At the ωB97M-V//ωB97X-D3(BJ) level, the gas-phase dissociation BMe(NMe3) → BMe + NMe3 (remark: not checked against measurements) shows a 0 K bond dissociation energy of 0.50 eV.